Calculated properties

formula  symmetry  method  remark  result
Ca3Er2UN6  C2/m  HSE06  4f levels left out  calculated least direct gap 2.83 eV; calculated band gap with spin-orbit coupling 2.57 eV; calculated least direct gap with spin-orbit coupling 2.61 eV
orthorhombic CsRbCdGe  No. 38  HSE06  -  calculated least direct gap 0.48 eV; calculated band gap with spin-orbit coupling 0.48 eV
orthorhombic Li2Nb(PO4)2  No. 58  HSE06  -  calculated least direct gap 2.26 eV
NiMn3Sn2(PO4)6  P1  HSE06  -  calculated least direct gap 1.54 eV; calculated band gap with spin-orbit coupling 1.52 eV
Cs2TlPaS4  P2/m  HSE06  -  calculated least direct gap 2.30 eV; calculated band gap with spin-orbit coupling 1.84 eV; calculated least direct gap with spin-orbit coupling 2.06 eV
orthorhombic BiMnGaO5  No. 55  HSE06  -  calculated least direct gap 2.44 eV; calculated band gap with spin-orbit coupling 2.17 eV
monoclinic C8H4Cu2IN5  No. 15  HSE06  -  calculated least direct gap 2.58 eV; calculated band gap with spin-orbit coupling 2.52 eV; calculated least direct gap with spin-orbit coupling 2.52 eV
rhombohedral BiAlO3  No. 160  HSE06  -  calculated least direct gap 4.16 eV; calculated band gap with spin-orbit coupling 3.70 eV; calculated least direct gap with spin-orbit coupling 3.79 eV
RbKZnF4  I4mm  HSE06  -  calculated least direct gap 8.00 eV; calculated band gap with spin-orbit coupling 6.78 eV
triclinic C10H16Ag2I4N4  No. 2  HSE06  -  calculated least direct gap 3.93 eV; calculated band gap with spin-orbit coupling 3.59 eV; calculated least direct gap with spin-orbit coupling 3.82 eV
cubic Ra2SmReO6  No. 225  HSE06  4f levels left out  calculated least direct gap 1.04 eV
LaAs2  P21/c  HSE06  -  calculated least direct gap 1.21 eV; calculated band gap with spin-orbit coupling 0.37 eV
monoclinic AgTeO3  No. 11  GW (G₀W₀@r²SCAN)  -  calculated least direct gap 3.04 eV; quasiparticle weight at valence top 0.75; quasiparticle weight at conduction bottom 0.79; calculated band gap with spin-orbit coupling 2.84 eV; calculated least direct gap with spin-orbit coupling 3.01 eV
NaCu4(AsO4)3  C2/c  HSE06  -  calculated least direct gap 3.85 eV
orthorhombic KCuZnS2  No. 67  HSE06  -  calculated least direct gap 3.36 eV; calculated band gap with spin-orbit coupling 3.32 eV
monoclinic LiNiUSe3  No. 11  HSE06  -  calculated least direct gap 1.10 eV
trigonal Fr2RbAt3  No. 164  HSE06  -  calculated least direct gap 3.81 eV; calculated band gap with spin-orbit coupling 2.89 eV; calculated least direct gap with spin-orbit coupling 2.89 eV
monoclinic K3Yb(PO4)2  No. 12  HSE06  -  calculated least direct gap 4.46 eV
triclinic SbBr5Cl6  No. 2  HSE06  -  calculated least direct gap 2.63 eV; calculated band gap with spin-orbit coupling 2.52 eV; calculated least direct gap with spin-orbit coupling 2.59 eV
monoclinic KBeAcF6  No. 11  HSE06  -  calculated least direct gap 9.16 eV; calculated band gap with spin-orbit coupling 9.03 eV; calculated least direct gap with spin-orbit coupling 9.03 eV
Li2PuBr6  P-31m  r²SCAN+rVV10  -  calculated least direct gap 1.00 eV; calculated band gap with spin-orbit coupling 0.76 eV
CaBi2SnO6  R3  r2SCAN  -  calculated least direct gap 3.62 eV; calculated band gap with spin-orbit coupling 3.00 eV
Fr2In2(Te4O10)(TeO3)2  P-1  r2SCAN  -  calculated least direct gap 3.61 eV; calculated band gap with spin-orbit coupling 3.55 eV; calculated least direct gap with spin-orbit coupling 3.59 eV
trigonal AcScMoO6  No. 149  r2SCAN  -  calculated least direct gap 2.86 eV; calculated band gap with spin-orbit coupling 2.82 eV
BaTaSbO6  P-31c  HSE06  -  calculated least direct gap 4.62 eV; calculated band gap with spin-orbit coupling 4.60 eV; calculated least direct gap with spin-orbit coupling 4.60 eV
trigonal Pb2SICl  No. 156  r²SCAN+rVV10  -  calculated least direct gap 2.29 eV; calculated band gap with spin-orbit coupling 1.31 eV
tetragonal BaSr2In2O6  No. 139  HSE06  -  calculated least direct gap 2.86 eV; calculated band gap with spin-orbit coupling 2.11 eV
LiTl2TbCl6  P21/c  HSE06  4f levels left out  calculated least direct gap 5.33 eV; calculated band gap with spin-orbit coupling 4.93 eV; calculated least direct gap with spin-orbit coupling 5.04 eV
triclinic C15H12F3N3  No. 2  HSE06  -  calculated least direct gap 3.17 eV; calculated band gap with spin-orbit coupling 3.16 eV
Bi2Cu2O2TeS  P4mm  HSE06  -  calculated least direct gap 0.90 eV; calculated band gap with spin-orbit coupling 0.28 eV; calculated least direct gap with spin-orbit coupling 0.41 eV
tetragonal Li6NI3  No. 87  HSE06  -  calculated least direct gap 3.74 eV; calculated band gap with spin-orbit coupling 3.58 eV; calculated least direct gap with spin-orbit coupling 3.64 eV
monoclinic SnGe4O9  No. 5  HSE06  -  calculated least direct gap 4.79 eV; calculated band gap with spin-orbit coupling 4.63 eV; calculated least direct gap with spin-orbit coupling 4.76 eV